Simulation summary

LaAu7Zn5 (C2), neutral Va_{Au} defect (next to 6 Au, 2 La and 4 Zn), 26-site supercell, all Δμ = 0 relative to the elemental phases by PBEsol -> energy of formation 0.91 eV
BaIrNiAs2 (I-4m2), neutral Va_{Ni} defect, 25-site supercell, all Δμ = 0 relative to the elemental phases by HSE06 (remark: doubtful: it includes the strain energy of another functional's geometry) -> energy of formation 0.60 eV
CdHg6ZnSe8 (P-42m), neutral Hg vacancy (site 3 of 3), 32-atom cell, from the pure elements by r2SCAN+SOC (remark: doubtful: it includes the strain energy of another functional's geometry) -> energy of formation 2.23 eV
Rb2MnF5 (P4/mmm), neutral H_{i} defect, 32-site supercell, all Δμ = 0 relative to the elemental phases by HSE06 (remark: doubtful: it includes the strain energy of another functional's geometry) -> energy of formation 0.50 eV